Simulation summary

* a-As2Se3, reaction As-As + HCl → As-Cl + H-As of one molecule with one As-As bond, arithmetic mean across 3 typical bonds: r2SCAN+rVV10 (remark: barely checked against measurements; a learned potential made the glass; probably about 0.2 eV too low, to judge by coupled cluster on molecules; many such bonds gave no path; at some sites the attacked bond doesn't fully break) transition-state energy (relative to the free gas and the empty glass) 1.23 eV, activation barrier (from the molecule's lowest state beside the bond) 1.32 eV
* hydrogen-passivated (2×1) reconstruction of the germanium (001) surface, outside the reaction site, reaction I* + H* → HI(g) (recombinative desorption) at the two atoms of one dimer (Ge-I and Sn-H), 2.56 nm² surface cell: RPBE//r2SCAN+rVV10 (remark: not checked against measurements) reaction energy (to the separated products) 1.28 eV, reaction energy (to the adsorbed products, before desorption) 1.25 eV, desorption energy of the gaseous product 0.03 eV
* amorphous InGaZnO_x (In/Ga/Zn molar ratio 2/3/1), Zn atom (bonded to 4 O at 1.93 to 2.02 Å), quenched structure 5, no defects: r2SCAN meta-GGA (remark: such values missed their lab check; a learned potential made the glass) quadrupole coupling C_Q of ⁶⁷Zn -11.0 MHz, field-gradient asymmetry η 0.67
* OH-terminated amorphous Ta2O5 (4.7 OH/nm²), reaction O-Ta(NMe2)4* + H2O → O-Ta(NMe2)3(OH)* + HNMe2 (co-reactant's ligand exchange; following O-H* + Ta(NMe2)5 → O-Ta(NMe2)4* + HNMe2; the grafted Ta is bonded to one O and one OH of the surface), 1.27 nm² surface cell: r2SCAN+rVV10 (remark: not checked against measurements; one patch of a glass that a learned potential made) adsorption energy before reaction (negative if bound) -0.20 eV, reaction energy (from the separated reactants to the separated products) 0.05 eV, reaction energy (from the separated reactants to the separated products, at the best site found) -0.81 eV, reaction energy (from the separated reactants to the adsorbed products, before desorption) -0.90 eV, desorption energy of the gaseous product 0.94 eV
* HBr adsorbate on gamma-TiAl(110) (Al termination) precovered with Br at 7.3 nm⁻², surface cell area 1.37 nm²: rev-vdW-DF2 (remark: the surface itself rearranges; an adsorbed state may be short-lived; the layer has a lower arrangement that the search missed; may include a further rebuilding of the surface) shortest bond from adsorbate Br to surface Al 2.67 Å, Br-H bond length within the adsorbate 1.54 Å
* amorphous InGaZnO4 generated with a cooling rate of 270 K/ps, H that isn't a hydroxyl's at an O vacancy holding one H (charge 0; with one electron trapped on metals): LAK on r2SCAN geometries (remark: not checked against measurements; a learned potential made the glass; such forms are almost never the stable ones; some sites may ionize in a larger cell; some sites aren't minima in HSE06; some sites have a separate and much higher structure than the next lower charge's) isotropic ¹H hyperfine coupling (mean over the 4 sites where it's bonded to 2 Zn) 38 MHz
* gaseous O2CH, name: the neutral radical of the formato ligand: binary-encounter-Bethe (BEB) theory on G0W0 levels//ωB97X-D3(BJ) (remark: not checked against measurements) total electron-impact ionization cross section at 15 eV 0.250 Å², total electron-impact ionization cross section at 20 eV 1.00 Å², total electron-impact ionization cross section at 30 eV 2.56 Å², total electron-impact ionization cross section at 50 eV 4.16 Å², total electron-impact ionization cross section at 70 eV 4.74 Å², total electron-impact ionization cross section at 100 eV 4.92 Å²
* Ni(CH2CHCH2)2 on Ni-terminated δ-Ni2Si(100) (b < a < c setting) with 2.9 N(CH3)2 nm⁻² preadsorbed, surface cell area 1.05 nm²: r2SCAN+rVV10//rev-vdW-DF2 (remark: the same calculation in rev-vdW-DF2 missed its lab check on clean surfaces; the layer rearranges into a higher form than its reference, and a lower one may exist; an adsorbed state may be short-lived; it binds differently on the clean surface) change in adsorption energy from the clean surface (positive if weaker) 1.59 eV
* InAs (F-43m) with Sn replacing 1.56% of the As atoms (2.8×10²⁰ cm⁻³), ordered doping with neutral centers, lattice parameters constrained to undoped r2SCAN+rVV10 values, excluding spin-orbit coupling: LAK on r2SCAN geometries (remark: not checked against measurements; its carriers are neither clearly free nor bound) shift of the conduction band edge on doping (aligned at the host's cores) 0.045 eV, spectral weight kept by the conduction band edge 98 %, share of the conduction band edge on Sn 0.5 %, spin splitting of the conduction band edge (minority minus majority) 0.002 eV
* In2O3 in the Ia-3 structure with 2.08% substitution of O by I (9.5×10²⁰ cm⁻³), periodic neutral impurities, r2SCAN lattice of the undoped host, spin-orbit coupling neglected: LAK on r2SCAN geometries (remark: not checked against measurements) dopant scattering potential for electrons (rms matrix element times cell volume, between states 0.62 Å⁻¹ apart and 1.21 eV from the band edge) 31 eV Å³
* CdTe (F-43m) with In replacing 6.25% of the Cd atoms (9.0×10²⁰ cm⁻³), ordered doping with neutral centers, lattice parameters constrained to undoped r2SCAN+rVV10 values, excluding spin-orbit coupling: r2SCAN meta-GGA (remark: not checked against measurements; its carriers are neither clearly free nor bound) mean energy of the majority-spin In s level in the conduction band (above the valence band edge) 1.60 eV, bottom of the majority-spin In s level in the conduction band (above the valence band edge) 1.44 eV, top of the majority-spin In s level in the conduction band (above the valence band edge) 1.67 eV, filling of the majority-spin In s level in the conduction band 90 %, share on In of the majority-spin In s level in the conduction band 33 %
* bare AlN (10-10) substrate, surface Al atom (bonded to 3 N, and to Co of the adsorbate; level with the adsorbate-free surface's top heavy atom) beside intact adsorbed CoCp(CO)2, surface concentration Γ = 1.08 nm⁻²: PBEsol ΔSCF on r2SCAN+rVV10 geometries (remark: its lab check passed, but had no case like this; its calibration, in a metal, may not carry over) core-level Al 2p3/2 binding energy (from the vacuum level of the adsorbate-free surface, calibrated to one measured line) 77.77 eV
* amorphous In-Ga oxide (In:Ga = 1:5), O atom (bonded to 2 In and 2 Ga at 1.84 to 2.52 Å), defect-free, quenched sample 3: HSE06 on r2SCAN geometries (remark: such values missed their lab check; a learned potential made the glass) quadrupole coupling C_Q of ¹⁷O 3.59 MHz
* β-Si3N4(0001) (6.0 OH/nm², 6.0 NH/nm²), surface N atom (bonded to 2 H and 2 Si; donating 2 H bonds to O; 1.3 Å below the adsorbate-free surface's top heavy atom) beside intact adsorbed WF6, surface concentration Γ = 0.67 nm⁻²: r2SCAN+rVV10 (remark: the surface is metastable, as it has a lower form; a bond of the surface opens) shortest bond length N-H 1.03 Å, longest bond length N-H 1.04 Å, bond length N-Si 1.83 Å, shortest hydrogen-bond length from H to its acceptor (donated to O) 1.83 Å
* OsAl (Pm-3m), point defect In_Al, element-rich limits at μi = μi(pure element) or where a vacancy formation energy reaches zero, other compounds neglected: optB86b-vdW on r2SCAN geometries (remark: not checked against measurements) solution energy (Os-rich, In from bulk In) 1.81 eV, solution energy (Al-rich, In from bulk In) 2.54 eV
* bare hexagonal La2O3(0001), C atom (bonded to 3 H and C) of intact adsorbed acetic acid, coverage 0.83 per nm²: r2SCAN+rVV10 (remark: at best metastable, as a reacted form is lower) bond length C-H 1.09 Å, bond length C-C 1.52 Å, height above the adsorbate-free surface's top heavy atom 2.7 Å
* monoclinic HfO2(001)/amorphous SiO2 stack, O atom (bonded to 2 Si at 1.62 to 1.65 Å with an angle of 119°; 5.2 Å from the defect's centre; 1.2 Å into the amorphous SiO2 from the interface) at an O vacancy (charge -2; 2.5 Å into the monoclinic HfO2 from the interface) in a stack: PBEsol ΔSCF on HSE06 geometries (remark: atoms' shifts narrowly missed their lab check; one small model of the interface) core-level O 1s binding-energy shift (relative to the same atom without the defect) -0.42 eV, initial-state part of the O 1s shift (relative to the same atom without the defect) -0.43 eV, final-state (screening) part of the O 1s shift (relative to the same atom without the defect) 0.01 eV
* a-HfO2 on monolayer WS2, O atom (bonded to 2 Hf at 1.92 to 1.98 Å with an angle of 116°; 2.4 Å from the defect's centre; 1.2 Å into the amorphous HfO2 from the interface) at an O vacancy (charge +1; spin moment 1 μB; 3.2 Å into the amorphous HfO2 from the interface) in a stack: r2SCAN ΔSCF on HSE06+D3(BJ) geometries (remark: atoms' shifts narrowly missed their lab check; one small model of the interface; the mean of any spin-split line) core-level O 1s binding-energy shift (relative to the same atom without the defect) 0.57 eV
* non-crystalline SiOCN with 11 atom % H (represented by Si40O40N18C10H14), reaction Si-O + HCl → Si-Cl + H-O of one molecule with one Si-O bond, representative scissile bond of 1.6 Å, attacked Si center 4-fold coordinated by O, departing O 2-fold by Si with a bond angle of 142°: r2SCAN+rVV10 (remark: this method missed its lab check on reaction energies; the glass is a bond-switching model; the attacked bond doesn't fully break) reaction energy (from the free gas and the empty glass, negative if favourable) 1.53 eV
* Si dangling bond (backed by two Si and one O) with As in place of the Si near the interface of HfO2/SiO2 on Si(001), 0.5 Å deep in Si, interface 4, bottom Si(001)/SiO2 interface: HSE06 hybrid DFT (remark: one site in one model; not checked against measurements) passivation reaction energy (negative if exothermic) exchanging atoms with grey As and Si (Fermi level at mid-gap of Si) -0.13 eV
* hydroxylated anatase TiO2(001), with 4.7 terminal OH per nm², Si atom (in SiH3; bonded to 3 H, and to O of the surface) of the adsorbed product of the step O-H* + SiH3(NiPr2) → O-SiH3* + HNiPr2, coverage 0.78 per nm²: HSE06 ΔSCF on r2SCAN+rVV10 geometries (remark: its lab check passed, but had no case like this; the real surface's full reconstruction is left out; the product may have lower forms) core-level Si 2p3/2 binding energy (from the vacuum level of the adsorbate-free surface, calibrated to one measured line) 106.72 eV
* 4H-SiC(0001) surface with one OH bonded to each topmost Si atom, F atom (in CHF2; bonded to C; one of 2 alike) of reacted CF2 (turned into CHF2 (with H from the slab, on O)), surface concentration Γ = 1.02 nm⁻²: r2SCAN ΔSCF on r2SCAN+rVV10 geometries (remark: an idealized termination; other products may be lower) core-level F 1s binding energy (from the vacuum level of the adsorbate-free surface, calibrated to one measured line) 691.86 eV
* Ti2AlN (P63/mmc), V_Ti–C complex, C coordination: 3 Al + 3 Ti, vacancy E_f included, C ref.: CH4 with H2 evolved, Ti ref.: pure element: r2SCAN+rVV10 on rescaled r2SCAN geometries (remark: not checked against measurements; a site further from the vacancy may bind it more) solution energy (without zero-point energy) 6.04 eV, solution energy (with zero-point energy from r2SCAN) 5.47 eV
* product complex of the gas-phase abstraction Ru(PhEt)(chd) + F → Ru(cyclo[CH2CHCHCHCHCH])(PhEt) + HF, doublet; PhEt: ethylbenzene, chd: 1,3-cyclohexadiene: ωB97X-D3(BJ) entropy at 298 K and 1 bar relative to the separated reactants -95.8 J/(mol K), total Hirshfeld charge on the first reactant's atoms 0.23 e, net spin population on the first reactant's atoms 1.00
* wurtzite GaN (P63mc), Cd on Ga's site next to In on Ga's site, charge +1, spin 1, about C1 symmetry, nucleus: Ga with 4 N at 1.93 to 1.95 Å, 5.19 Å from the atom with the most spin: HSE06 hybrid DFT (remark: the isotropic part lacks core polarization) isotropic ⁶⁹Ga hyperfine coupling a -44.6 MHz, axial ⁶⁹Ga hyperfine coupling b (A∥ = a + 2b) 0.95 MHz
* reaction Sc(MeCp)3* → Sc(MeCp)2* + (MeCp)* on Al/Sc-terminated Al3Sc(111) precovered with 3.4 C2H5 per nm², surface cell area 2.03 nm²: optB88-vdW//rev-vdW-DF2 (remark: the same calculation in rev-vdW-DF2 missed its lab check on clean surfaces' barriers; the surface itself rearranges; the layer rearranges into a higher form than its reference, and a lower one may exist; the barrier may be too high, as the path starts above the reactants' lowest state; only an estimate, as no saddle converged) activation barrier from the adsorbed reactant 1.39 eV
* the gas-phase dissociation TiPh(OMe)3 → TiPh(OMe)2 + OCH3: PBE0-D3(BJ)//ωB97X-D3(BJ) (remark: not checked against measurements) bond dissociation energy at 0 K 4.12 eV
* a single Co adatom on Cu(100) with Cr in a quarter of its top layer: RPBE (remark: the same calculation in r2SCAN+rVV10 missed its lab check on metal adatoms; the added element's arrangement is assumed) adsorption energy from the free atom (negative if bound) -2.813 eV
* surface obtained by adding 14.5 O atoms per nm² to bare Al(111), recoil ejection of Al from the surface, single MD trajectory, 10.19 eV outward normal recoil of Al (9 Al-Al, 3 Al-O surface bonds, depth 0.72 Å below the top atom), cell area 0.83 nm², 0 K: r2SCAN molecular dynamics magnetic moment within the Al's atomic spheres (at 6.4 fs) 0.00 μB, magnetic moment within the Al's atomic spheres (at 13.06 fs) 0.00 μB, magnetic moment within the Al's atomic spheres (at 18.69 fs) 0.00 μB, magnetic moment within the Al's atomic spheres (at 25.83 fs) 0.00 μB, magnetic moment within the Al's atomic spheres (at 32.57 fs) 0.00 μB, magnetic moment within the Al's atomic spheres (at 42.06 fs) 0.00 μB
* Ge4SeS3 (P-1), Cl on S's site, an ordered alloy, on the 2i site with 3 Ge neighbours at a mean 2.44 Å, in the growth that favours it most, with chemical potentials relative to the elements of -1.44 eV for Cl and -0.6 eV for S: r2SCAN+rVV10 with HSE06 band edges (remark: not checked against measurements) formation energy with Fermi level at valence band top (charge +1) 0.04 eV, formation energy with Fermi level at valence band top (charge -1) 2.66 eV, formation energy with Fermi level in mid gap 0.85 eV
* diffusion of S along the Rh(111)–α-quartz SiO2(0001) coincidence boundary, SiO2 being O-terminated, 13:4 surface unit cells, twist angle 13.9°, in-plane strain in SiO2 of -1.5% and -1.5%: DFT (PBEsol) (remark: the same calculation in r2SCAN missed its lab check; an idealized interface) energy of the substitutional S above the most stable state of S there 0.00 eV, energy of the pair of substitutional S and a vacancy on Rh sites above the most stable state of S there 0.05 eV, energy of the S interstitial or interstitialcy above the most stable state of S there 0.85 eV
* non-crystalline In-Zn oxide of metal composition In:Zn = 1:1, O atom (bonded to 2 In and 2 Zn; 3.25 Å from the defect) at interstitial H (charge -1; as a hydroxyl; nearest metals Zn at 2.4 Å, Zn at 2.5 Å, Zn at 2.8 Å, Zn at 2.8 Å and Zn at 2.8 Å): HSE06 on r2SCAN geometries (remark: such values missed their lab check; a learned potential made the glass; it may ionize in a larger cell; metals trap two of the electrons, and in HSE06 such forms are almost never as stable as charge +1) quadrupole coupling C_Q of ¹⁷O 2.56 MHz